Ru(Al) in luzonite Ga3AlAs4 in No. 215 (an ordered alloy) was studied in HSE06, where its zero phonon line (electron capture at charge +1) equals 0.93 eV. Within r2SCAN on PBEsol geometries, structurally amorphous Ti30W45N25 (melt-quenched) (remark: its elements have begun to separate, so it may depend on the cell's size; a learned potential made the glass) is found to have a rough share of the projected density of states at the Fermi level (on Ti) of 39 %, a rough share of the projected density of states at the Fermi level (on W) of 57 % and a rough share of the projected density of states at the Fermi level (on N) of 3 %. Within r2SCAN+rVV10, a 4-atom Mn cluster on β-Si3N4(10-10) with 4.5 NH2 and 4.5 NH per nm² (unreacted with the surface) (remark: this method missed its lab check; may include a change of the surface itself; its magnetic state differs between methods; the flat form isn't level) is found to have an energy of the heaped or upright form less the flat-lying form of -0.33 eV. The reaction O-H* + BCl3 → O-BCl2* + HCl (first ligand exchange) on monoclinic HfO2(-111) hydroxylated to 2.3 terminal OH/nm² and 2.3 bridging OH/nm², with 2.3 H2O/nm² (1.31 nm² cell) was studied in rev-vdW-DF2//r2SCAN+rVV10 (remark: r2SCAN+rVV10 missed its lab check on barriers; a lower path may exist; other bonds change too), where its activation barrier (from the adsorbed state) equals 1.14 eV and its transition-state energy (relative to the separated reactants) equals -0.83 eV. Within DD-RSH-CAM, interstitial Cu in MgZnSe2 in P-4m2 (an ordered alloy) (remark: a lower state may be missing; less sure for a partly filled d or f shell; a charge may not be stable; this method missed its lab check) is found to have a transition level above valence band (+1/-1) of 3.70 eV and a transition level below conduction band (+1/-1) of 0.05 eV. Within HSE06 ΔSCF on r2SCAN geometries, the (Li(Ga) + Sc(Ga)) complex in hexagonal gallium nitride (charge -2, atom: Sc with 4 N at 1.98 to 2.12 Å, part of the defect) (remark: such values missed their lab check, which had only other elements) is found to have a core-level Sc 2p binding-energy shift (relative to Sc on Ga's site at charge 0) of -1.08 eV. the entrance-channel complex of the gas-phase RuF5 + Si2Cl6 → Ru(SiCl3)F4 + SiCl3F silylation (quartet) was studied in ωB97X-D3(BJ), where its Si-F distance (bond that the reaction forms) equals 3.01 Å and its Si-F Mayer bond order (bond that the reaction forms) equals 0.00. the gas-phase dissociation TaCl3(NMe2) → TaCl3 + NMe2 was studied in CCSD(T)//ωB97X-D3(BJ) (remark: not checked against measurements; a ground state's spin is unsure), where its bond dissociation energy at 0 K equals 3.82 eV. An O atom (bonded to 1 In and 3 Zn at 1.92 to 2.10 Å) in amorphous In-Ga-Zn oxide (In:Ga:Zn = 1:3:6) (defect-free, quenched sample 6) was studied in LAK on r2SCAN geometries (remark: such values missed their lab check; a learned potential made the glass), where its quadrupole coupling C_Q of ¹⁷O equals 2.68 MHz. Within PBE0-D3(BJ)/SMD//B3LYP-D4, the aqueous cleavage of the Si-O bond of Si(CH=CH2)(CH3)2-OSiH3 (a cluster model of a silylated oxide or low-k film) by H3PO4 (3 further explicit waters, etchant at 1 mol/L, direct path with no adduct) (remark: this method missed its lab check; the change with temperature is unreliable) is found to have a log10 of the Eyring rate per bond in s⁻¹ (80 °C, 1 mol/L of etchant) of -3.1 and a log10 of the Eyring rate per bond in s⁻¹ (160 °C, 1 mol/L of etchant) of -1.9. Within optB88-vdW on rev-vdW-DF2 geometries, an ordered monolayer of the alcohol C18H38O (R-OH → RO* + ½ H2, R = octadecyl) on clean RuAl(110) surface (5.32 molecules per nm², 2 per cell) (remark: not checked against measurements; r2SCAN+rVV10's magnetism here may be an artefact) is found to have a reaction energy per molecule (from the uncoated surface and the gas, negative if favourable) of -3.18 eV. Within HSE06 on r2SCAN+rVV10 geometries, a bilayer of H-MoSTe (S-Mo-Te from the bottom) on H-MoSTe (Te-Mo-S from the bottom) in AbA BcB stacking (sites lettered from the bottom, anions in capitals) (remark: not checked against measurements) is found to have a valence band maximum relative to the vacuum above (at Γ) of -4.011 eV, a share of the valence band maximum on layer 1 from the bottom of 47 %, a share of the valence band maximum on layer 2 from the bottom of 53 %, a conduction band minimum relative to the vacuum above (at K) of -3.303 eV, a share of the conduction band minimum on layer 1 from the bottom of 100 % and a share of the conduction band minimum on layer 2 from the bottom of 0.00 %. Within ωB97M-V//r2SCAN+rVV10, the reaction GeH4(g) + H* → GeH3* + H2(g) (exchange with a surface group; the molecule's Ge atom gives one of its own H atoms to the leaving group, and takes the surface's) at a surface Sn atom next to Ge on H-terminated Ge(001)-(2×1) (2.56 nm² cell) (remark: not checked against measurements; the path's product lies well above the lowest) is found to have a reverse barrier (from the adsorbed products) of 1.29 eV. Within HSE06 ΔSCF, an O atom (bonded to 1 H at 1.05 Å and 2 Si at 1.72 Å; bonded to the added H; 4.2 Å into the amorphous SiO2 from the interface) at interstitial H (charge +1; 4.8 Å into the amorphous SiO2 from the interface) in a stack of SiO2 on Si(001) under 1.5% biaxial compression (remark: atoms' shifts narrowly missed their lab check; one small model of the interface) is found to have a core-level O 1s binding-energy shift (relative to the same atom without the defect) of 3.12 eV. An O atom (of a hydroxyl; neighbours Ga at 2.10 Å (which has 5 O), In at 2.14 Å (5 O), In at 2.33 Å (6 O); H at 0.973 Å; 0.97 Å from the defect) at interstitial H (charge -1; as a hydroxyl; nearest metals Ga at 2.6 Å, In at 2.7 Å, In at 2.8 Å, In at 3.0 Å and In at 3.4 Å) in amorphous 3:2:1 indium-gallium-zinc oxide was studied in r2SCAN (remark: not checked against measurements; a learned potential made the glass; it may ionize in a larger cell; metals trap two of the electrons, and in HSE06 such forms are almost never as stable as charge +1; without the cell's charged background, about 0.2 eV higher per unit of positive charge; with the core hole its sign may differ), where its initial-state O 1s binding-energy shift (relative to its element's mean in the defect-free film) equals 0.77 eV and its initial-state O 1s binding-energy shift (relative to the same atom without the defect) equals 0.85 eV. Within RPBE//rev-vdW-DF2, the reaction SiHCH3* → CH3* + SiH* on Si-terminated Mo5Si3(110) is found to have an activation barrier from the adsorbed reactant of 1.61 eV. Within RPBE on r2SCAN geometries, In on B's site in TiB2 in P6/mmm (rich limits set by the pure elements or spontaneous vacancies, ignoring other compounds) (remark: not checked against measurements; may not be converged with the cell's size) is found to have a solution energy (Ti-rich, In from bulk In) of 7.10 eV and a solution energy (B-rich, In from bulk In) of 8.65 eV. Within r2SCAN+rVV10, the band of the torsion of OH bonded to Si (mixed with the bend of OH bonded to Hf and Zr; one mode per cell) at the reacting site after the step Zr-O-H* + HfCl4 → Zr-O-HfCl3* + HCl (earlier: ZrCl4 binds at O-H and loses Cl as HCl, then H2O replaces the grafted group's Cl with OH, releasing HCl (three times)) on hydroxylated α-cristobalite SiO2(101) (single silanols, 4.9 OH/nm²) (1.6 nm² cell) (remark: not checked against measurements; the product may have lower forms; less sure, as it couples to atoms that were held) is found to have an infrared intensity (per cell, field normal to the surface) of 2.3 km/mol. An O atom (bonded to 1 In and 2 Zn; 3.76 Å from the defect) at an O vacancy holding one H (charge +1; as H on metal; the missing O was bonded to 3 In and 1 Zn; nearest metals In at 2.2 Å, In at 2.3 Å, Zn at 2.5 Å, In at 2.6 Å and Ga at 3.3 Å) in amorphous In-Ga-Zn oxide (In:Ga:Zn = 4:1:1) was studied in r2SCAN (remark: not checked against measurements; a learned potential made the glass; without the cell's charged background, about 0.2 eV higher per unit of positive charge; with the core hole its sign may differ), where its initial-state O 1s binding-energy shift (relative to its element's mean in the defect-free film) equals -0.46 eV and its initial-state O 1s binding-energy shift (relative to the same atom without the defect) equals 0.28 eV. Within PBE0-D3(BJ)/SMD//B3LYP-D4, the aqueous oxidation of the Si-H bond of SiH-H on an edge of a ten-atom cage cut from silicon and capped with H, as on a (100) face (a cluster model of silicon) by ClO⁻ (3 further explicit waters, etchant at 1 mol/L, multistep oxidation) (remark: this method missed its lab check) is found to have a Gibbs energy of the reactant complex relative to the separated reactants (25 °C) of 44.9 kJ/mol, a Gibbs energy of the intermediate relative to the separated reactants (adduct, 25 °C) of 48.3 kJ/mol, a Gibbs energy of the second transition state relative to the separated reactants (H-O forms, Si-H breaks and O-Cl breaks, 25 °C) of 74.4 kJ/mol and a Gibbs energy of the product complex relative to the separated reactants (25 °C) of -361.5 kJ/mol. An ordered monolayer of the phosphonic acid C12H11O3P (R-PO(OH)2 → RPO3H* + ½ H2, R = biphenyl-4-yl) on (111) face of bare platinum (4.28 molecules per nm², 2 per cell) was studied in rev-vdW-DF2, where its mean number of bonds to the surface equals 2 per molecule and its mean bond length from the molecule's O to the surface's Pt equals 2.17 Å. Within PBEsol, the band of the up-and-down vibration of H bonded to three Cu (one mode per cell) at the reacting site after the step EtSH → SEt* + H* (EtSH dissociates at a bond to H) on clean (111) surface of copper (0.9 nm² cell) (remark: not checked against measurements; the product may have lower forms) is found to have an infrared intensity (per cell, field normal to the surface) of 0.3 km/mol. Si–N bond scission by aqueous HF/H3PO4 in the SiN_x model cluster SiF3-N(SiH3)2 (3 further explicit waters, etchant at 1 mol/L, its parts already together, associative path) was studied in LC-ωPBE-D3(BJ)/SMD//B3LYP-D4 (remark: this method missed its lab check; another of the molecules may react from a side branch more easily; ωB97M-V's Si-N barriers are far below those from measured etch rates), where its Gibbs energy barrier at 25 °C (largest rise from the reactants or any minimum reached first) equals 33.5 kJ/mol and its log10 of the Eyring rate per bond in s⁻¹ (25 °C, 1 mol/L of preassociated etchant) equals 6.9. Within LAK on r2SCAN geometries, an O atom (bonded to 2 Ga and 1 Zn; 2.72 Å from the defect) at interstitial H (charge -1; as H on metal; nearest metals Zn at 1.7 Å, Ga at 1.7 Å, Zn at 2.5 Å, Ga at 2.9 Å and Ga at 3.1 Å) in a-Ga-Zn-O (cation ratio Ga:Zn = 5:1) (remark: such values missed their lab check; a learned potential made the glass; usually not the lowest form at this charge) is found to have a quadrupole coupling C_Q of ¹⁷O of -5.22 MHz. Interstitial Hf at the 90° Shockley partial in Si in Fd-3m (Burgers vector 1/6⟨112⟩, line along ⟨110⟩, glide plane (111), core structure: glide set, with the double-period reconstruction, one defect per 15.4 Å of line) was studied in HSE06 on r2SCAN geometries (remark: the same calculation in r2SCAN missed its lab check), where its binding energy to the dislocation (positive if they attract, Fermi level 0.09 eV above the valence band) equals 0.99 eV and its binding energy to the dislocation (positive if they attract, Fermi level 0.97 eV above the valence band) equals 1.25 eV. the gas-phase dissociation Ru(NH2)(hfac)(CO)2 → Ru(hfac)(CO)2 + NH2 (hfac: hexafluoroacetylacetonato) was studied in r2SCAN-D4//ωB97X-D3(BJ) (remark: not checked against measurements), where its bond dissociation energy at 0 K equals 2.23 eV. the reaction Cu(cyclo[CH2CH2CHCHCH2CHCHCH])(hfac)* → Cu(hfac)* + cyclo[CH2CH2CHCHCH2CHCHCH]* on Al/Cu-terminated η2-CuAl(001) (axes b < c < a) (hfac: hexafluoroacetylacetonate) was studied in r2SCAN+rVV10//rev-vdW-DF2 (remark: this method puts whole depositions too far uphill; close to its periodic image, so may depend on the cell's size), where its reaction energy (each species adsorbed separately) equals -0.05 eV. the short-circuited Mo(110)/Pca2_1-Hf0.5Zr0.5O2(001)/Mo(110) heterostructure (8 cation planes thick, ordered alloy, bcc Mo strained to fit the film, abrupt single-domain model, polarization counted from cubic fluorite, with Nb in place of the metal of the electrode's first plane at its top interface, polarized toward the top interface) was studied in PBEsol on r2SCAN+rVV10 geometries (remark: not checked against measurements), where its out-of-plane electric field in the film (negative if it opposes the polarization) equals -1.8 MV/cm. Within r2SCAN+rVV10, antipolar orthorhombic (Pbca) HfO2 with Tb on 12.5% of the cation sites and compensating vacancies on 3.12% of the O sites (stress-free, one quasi-random Hf28Tb4O62 cell) is found to have an effective coordination number of Tb of 6.7, a mean bond length of Tb of 2.303 Å, an effective coordination number of Hf of 6.6, a mean bond length of Hf of 2.126 Å, an effective coordination number of O of 3.4 and a mean bond length of O of 2.138 Å. Within ωB97M-V/C-PCM//B3LYP-D4, aqueous silicon–hydrogen bond oxidation in the Si(GeH3)(SiH3)2–H cluster model of SiGe with H2O2 as the oxidant (3 further explicit waters, etchant at 1 mol/L, multistep oxidation) (remark: this method missed its lab check) is found to have a Gibbs energy barrier at 25 °C (largest rise from the reactants or any minimum reached first) of 145.4 kJ/mol and a log10 of the Eyring rate per bond in s⁻¹ (25 °C, 1 mol/L of etchant) of -12.7. An ordered monolayer of C6H6O (R-OH → RO* + ½ H2, R = phenyl) on (110) face of bare tungsten was studied in BEEF-vdW on rev-vdW-DF2 geometries (remark: this kind of calculation missed its lab check; at one density or more, a ring has leant over, and binds through its carbons), where its packing density with the lowest energy per molecule (out of 3.54, 4.04 and 4.72) equals 4.04 molecules/nm². Within r2SCAN, scandium and vanadium co-doped tetragonal-phase Hf0.5Zr0.5O2 (P42/nmc), at 9.38% and 9.38% of cation sites, respectively (stress-free, one quasi-random Hf13Zr13Sc3V3O64 cell) (remark: not checked against measurements; the tetragonal cell is distorted, and is tetragonal only on average) is found to have a mean optical permittivity of 5.05.